First-principles data

Li3AgMg2C4O12 in P1, No. 1 | DFT (PBE) (remark: doubtful) | hole effective mass (harmonic mean over directions): 7.369 m0
Sb4S3SeTe2 in Pm, No. 6 | r²SCAN+D4 | hole effective mass (harmonic mean over directions): 0.153 m0
Na7LiSe4 in P-43m | DFT (PBE) (remark: doubtful) | hole effective mass (harmonic mean over directions): 0.765 m0
GaS in P-6m2, No. 187, 2D slab, 2 monolayers | DFT-LDA | hole effective mass (harmonic mean over directions): 3.949 m0
Li4Zn4As3P in P-43m, No. 215 | DFT (PBE) | hole effective mass (harmonic mean over directions): 0.136 m0 | Hill-averaged shear modulus GH: 42.77 GPa | E_VRH: 102.4 GPa | ω_max(Γ) of the simulation cell: 367.3 cm-1 | mixing energy relative to LiZnP and LiZnAs in the F-43m structure: 3.880 meV atom⁻¹ | ν_VRH: 0.197
InGaSe3 in R3m, No. 160, 2D slab, 1-layer slab | r²SCAN+rVV10 | hole effective mass (harmonic mean over directions): 0.569 m0
ordered ZnSe0.75Te0.25 in Amm2, No. 38 | optB88-vdW | hole effective mass (harmonic mean over directions): 0.201 m0
MgSn3O4 in I4mm | vdW-DF-C09 (remark: doubtful) | hole effective mass (harmonic mean over directions): 2.263 m0